AgAu14Al in P4/mmm was studied in r2SCAN, where its interband ε2 (3 eV) equals 9.2 and its interband ε2 (5 eV) equals 4.5.

LaNiPdAl5 in Imm2 was studied in r2SCAN, where its interband ε2 (3 eV) equals 15 and its interband ε2 (5 eV) equals 8.7.